| formula | case | method | remark | log10 of the equilibrium fractional coverage by the intact molecule at 250 °C, ignoring reactions |
|---|---|---|---|---|
| SiOCH, modeled as methylated amorphous SiO₂ with 2.8 Si-CH₃ and 1.4 OH per nm² | Mo(CO)6 adsorbed, supercell area 1.45 nm², p_gas = 10 Pa | transition-state theory on HSE06-D3(BJ)//r²SCAN+rVV10 | not checked against measurements; one patch of a glass that a learned potential made; the slab may have a lower form | -7.0 |